Calculations on the (100) surface of kyanite (Al2SiO5) (P-1) with r2SCAN meta-GGA yield an E_surf of 1.27 J/m^2.
With r2SCAN meta-GGA, we obtain for SnV4O12 (P-1) a self-trapping energy of the electron polaron of 0.32 eV, a separation between the self-trapped electron level and the bottom of the conduction band of 0.90 eV and a V-centered electron polaron level depth of 0.90 eV.